Simulation summary

- Re2O4Cl5 (space group P1): r2SCAN+rVV10 elastic constant (C24) -3.1 GPa, elastic constant (C25) -1.8 GPa, elastic constant (C26) -0.1 GPa, elastic constant (C34) 0.1 GPa, elastic constant (C35) -1.2 GPa, elastic constant (C36) -1.2 GPa
- C10H9CuN3O6PV (space group P-1): r2SCAN+rVV10 elastic constant (C11) 34.2 GPa, elastic constant (C12) 9.9 GPa, elastic constant (C13) 7.6 GPa, elastic constant (C22) 28.9 GPa, elastic constant (C23) 14.2 GPa, elastic constant (C33) 39.3 GPa
- fluorite-type gadolinium dihydride: r²SCAN elastic constant (C11) 125 GPa, elastic constant (C12) 57.6 GPa, elastic constant (C44) 67.2 GPa
- BaPt3In4 (space group P4/mmm): r²SCAN elastic constant (C11) 125 GPa, elastic constant (C12) 59.6 GPa, elastic constant (C13) 79.1 GPa, elastic constant (C33) 133 GPa, elastic constant (C44) 27.3 GPa, elastic constant (C66) 19.4 GPa